Computed values

| Formula | Space group | Method | Volume [Å³/atom] |
|---|---|---|---|
| Ca4Zn2N2BiSb | I4/mmm, tetragonal | r2SCAN meta-GGA | 20.4 |